First-principles data

Calculations on H at an interstitial site in amorphous InGaZnO4 formed by cooling at 3 K/ps (charge -1, with H bonded to Zn at 1.54 Å, and 2.39 Å from the nearest O) with r²SCAN (remark: a learned potential made the glass; this method's wavenumbers just missed their lab check) yield a maximum harmonic vibrational wavenumber of H of 1844 cm-1 and a q_Bader(H) of -0.39 e.